Computed values

1. monoclinic OSc4Sn (No. 15): r2SCAN C_abs/V of a small sphere in water (400–700 nm) 18 μm²/μm³, C_abs/V of a small sphere in water (700–1350 nm) 6.5 μm²/μm³
2. orthorhombic GeRh2Zr (No. 63): r2SCAN C_abs/V of a small sphere in water (400–700 nm) 12 μm²/μm³, C_abs/V of a small sphere in water (700–1350 nm) 4.4 μm²/μm³
3. tetragonal As2TiZr2 (No. 127): r2SCAN C_abs/V of a small sphere in water (400–700 nm) 14 μm²/μm³, C_abs/V of a small sphere in water (700–1350 nm) 6.4 μm²/μm³
4. V2WRu (P4/mmm): r2SCAN C_abs/V of a small sphere in water (400–700 nm) 8.6 μm²/μm³, C_abs/V of a small sphere in water (700–1350 nm) 3.6 μm²/μm³
5. tetragonal Ba10O3Sb4 (No. 139): r2SCAN+rVV10 C_abs/V of a small sphere in water (400–700 nm) 9.8 μm²/μm³, C_abs/V of a small sphere in water (700–1350 nm) 12 μm²/μm³
6. cubic In8IrO8 (No. 225): r2SCAN C_abs/V of a small sphere in water (400–700 nm) 6.5 μm²/μm³, C_abs/V of a small sphere in water (700–1350 nm) 6.2 μm²/μm³
7. tetragonal AgAl2GaLi4 (No. 115): r2SCAN C_abs/V of a small sphere in water (400–700 nm) 16 μm²/μm³, C_abs/V of a small sphere in water (700–1350 nm) 8.0 μm²/μm³
8. tetragonal BaGaIr (No. 129): r2SCAN+rVV10 C_abs/V of a small sphere in water (400–700 nm) 17 μm²/μm³, C_abs/V of a small sphere in water (700–1350 nm) 4.4 μm²/μm³
9. Sr2AlSi3 (Imm2): r2SCAN C_abs/V of a small sphere in water (400–700 nm) 18 μm²/μm³, C_abs/V of a small sphere in water (700–1350 nm) 8.1 μm²/μm³
10. tetragonal Cu4Ge3La2Zn (No. 115): r2SCAN C_abs/V of a small sphere in water (400–700 nm) 18 μm²/μm³, C_abs/V of a small sphere in water (700–1350 nm) 7.6 μm²/μm³
11. orthorhombic SnY (No. 63): r2SCAN C_abs/V of a small sphere in water (400–700 nm) 13 μm²/μm³, C_abs/V of a small sphere in water (700–1350 nm) 7.5 μm²/μm³
12. orthorhombic Ga3RhSr4 (No. 25): r2SCAN C_abs/V of a small sphere in water (400–700 nm) 25 μm²/μm³, C_abs/V of a small sphere in water (700–1350 nm) 7.4 μm²/μm³